HSE06 gives AlIn2Ir3Ru3Zr3 (Imm2, no. 44) a formation energy of -0.91 eV/atom. r2SCAN gives Cu2GeS3 (Imm2, no. 44) (-2.25% strain along [010], no Poisson relaxation) (remark: without LO-TO splitting) an ω_max(Γ) of 414 cm^-1. r2SCAN+D4 gives CN4Si2 (Aea2, no. 41) (biaxially strained by +1% in the (001) plane, cell otherwise fixed) a static dielectric constant κ of 6.3. optPBE-vdW gives HfTa2W3C6 (P4/mmm) a formation energy of -0.31 eV/atom. HSEsol predicts that ordered Mg0.6Hg0.4Te (R3m, no. 160) has a frequency of the lowest Γ-point optical mode (negative values denote imaginary frequencies) of 17.51 cm^-1. LAK predicts that La2Cu4Zn2GaSn (C222) (remark: doubtful: it includes the strain energy of another functional's geometry) has a formation energy of -0.31 eV/atom. PET-OMAD-S (machine-learned potential) predicts that Cd4Hg2SSe4Te (Cm, no. 8) has a VRH shear modulus G of 14.03 GPa, an E_Hill of 38.44 GPa, a highest Gamma-point phonon wavenumber of the calculated cell of 254.3 cm^-1, a ΔH_mix relative to Cd2HgSe2Te (Cm) and Cd2HgSe2S (Cm) of 4.322 meV/atom, a Hill-averaged Poisson ratio of 0.370 and a polycrystalline longitudinal elastic wave velocity vl of 3.259 km s⁻¹. HSE06+BSE gives Ba6HfO8 (Fm-3m, no. 225) a real part of the complex refractive index at 589 nm with excitonic effects of 2.061.